First-principles data

r2SCAN+rVV10 predicts that GdBr2Cl (C2/m, no. 12) has an average spin moment ms per Gd site including the moments it induces of 7 Bohr magnetons.